Simulation summary

[r²SCAN] TiMnRhSn [F-43m]: d ln μ/d ln V of the magnetic moment μ = 0.92, K = 145 GPa